Q: What does DFT-HSE06 give for interstitial Mn in diamond cubic Si (space group Fd-3m) (charge +1, spin 2, about C3v symmetry, nucleus: Si with 4 Si at 2.35 to 2.43 Å and 1 Mn at 2.40 Å, 2.4 Å from the atom with the most spin)?
A: The spin density integrated over the atom's Voronoi cell is 0.037 electrons, the atomic s spin population ρs (PAW sphere) is -0.006 electrons, the p-orbital spin population in the atom's PAW sphere is 0.014 electrons and the d-orbital spin population in the atom's PAW sphere is -0.002 electrons.